Computed values

compound, space group, case, method, remark, result, lab value
MnNa2TeO6, "R3, no. 146", "collinear AFM, moments changing sign from one (10-11) plane to the next", r2SCAN, -, highest spin moment of any atom 2.820 μB; total energy relative to the ferromagnetically initialized calculation -2.40 meV per Mn atom, -
Ga7AlS8, P3m1, -1% biaxial strain in the (0001) plane, HSE06+D3, -, computed energy gap 2.38 eV, -
Al2GaInBAs5, "Cm, no. 8", -, B1WC, -, computed minimum direct band gap 1.345 eV, -
Pd3Sn4, C2/m, -, SevenNet-0 (machine-learned potential), -, bulk elastic modulus 88 GPa, -
ScSiTe3, "P-31m, no. 162", -, rVV10, without LO-TO splitting, highest Γ-point phonon frequency 486 1/cm, -
Mo2ZrO8, "P-3m1, no. 164", -, r2SCAN+D3(BJ), -, a 5.909 Å; theoretical density 3.964 g cm⁻³; ⟨dNN⟩ 1.784 Å, "Mo2ZrO8 (monoclinic, C2/c): density = 4.771 g/cm³ (powder, X-ray density, X-ray diffraction)"
Sn8Ru, "P-62m, no. 189", -, HSE06, -, formation energy per atom 0.03 eV atom⁻¹, -
TiPdAu6, C2/m, -, PBEsol, -, DOS near EF (about ±0.2 eV) 0.596 states/eV per atom, -
AlGaMn, "P4_2/mmc, no. 131", -, PBEsol, -, DOS near EF (about ±0.2 eV) 0.483 states/eV per atom; spin polarization near EF 0.08 %; isotropic shear modulus μ (Hill approximation) 76.17 GPa; VRH-averaged elastic modulus E 187.2 GPa; second-order elastic constant C11 250.8 GPa; second-order elastic constant C12 5.74 GPa, -
NiCoZr2Sb2, "P-4m2, no. 115", -, vdW-DF3-opt2, -, cell volume per atom 18.7 Å3/atom, -
Au2Nb3Ti3, "R32, no. 155", -, r2SCAN, -, theoretical density 9.934 g cm⁻³; ⟨dNN⟩ 2.638 Å; a 7.260 Å; cell parameter along the c axis 8.968 Å; average distance from the Au site to its 12 nearest neighbors 2.879 Å, -
SnZnMn6, "Pm, no. 6", under an applied pressure of 4 GPa, PBEsol+DMFT, -, computed energy gap 0.00 eV, -